Simulation summary

PET-MAD-S 1.6 (machine-learned potential) predicts that Ge substituting for Ga in orthorhombic Ir2Ni5Ga (Fmmm, #69) (1 in every 4 substituted) has a substitution energy of 0.42 eV.
vdW-DF-cx gives Pb substituting for Al (site 3 of 3) in rhombohedral Au8Al3 (R-3c, #167) (1 in every 12 substituted) a N(E) within ~0.4 eV of EF of 0.215 states/eV per atom.
r2SCAN+rVV10 gives a neutral Zr vacancy defect in trigonal Zr3PtNi2Zn3 (P31m, #157) (27-atom supercell, elemental reference states) a formation energy E_f of 2.55 eV.
DFT-PBEsol gives the (001) surface of Ag4Cu (P4/nmm) (19.1 Å film) a N(E) within ~0.2 eV of EF of 0.286 states/eV per atom.
DFT (LDA) predicts that the (11-20) surface of trigonal BaSbAs (P3m1, #156) (film thickness 9.6 Å) (remark: doubtful: it includes the strain energy of another functional's geometry) has a surface energy per unit area of 0.49 J m-2.
DFT-HSE06 gives monoclinic La3Ir7Cu2 (C2/m, #12) a N(E) within ~0.4 eV of EF of 0.502 states/eV per atom.
DFT (LDA) gives TaNbCSe2 (Cm) (remark: doubtful: it includes the strain energy of another functional's geometry) an enthalpy of formation of -0.85 eV atom⁻¹.
DFT-r2SCAN predicts that rhombohedral Li4BaAs2 (R-3m, #166) has an enthalpy of formation of -1.00 eV atom⁻¹.
DFT (LDA) predicts that the (100) surface of orthorhombic TiNbO4 (Pmma, #51) (film thickness 7.8 Å) (remark: doubtful: it includes the strain energy of another functional's geometry) has a surface energy per unit area of 0.75 J m-2.
DFT-PBEsol predicts that Mg substituting for In in tetragonal Sc3Zn2In (P4/mmm, #123) (with 11.1% magnesium) has a N(E) within ~0.4 eV of EF of 0.761 states/eV per atom.
DFT-r2SCAN predicts that the (110) surface of TiNbMo2 (Fm-3m) (6.7 Å film) has a workfunction of 4.68 eV.
Measurements on bulk PbSe (rocksalt, Fm-3m) find a smallest direct gap of 0.29 eV (300 K, direct). DFT-PBEsol predicts that the (11-20) surface of hexagonal PbSe (P63/mmc, #194) (film thickness 4.2 Å) has a theoretical lowest direct bandgap of 1.461 eV.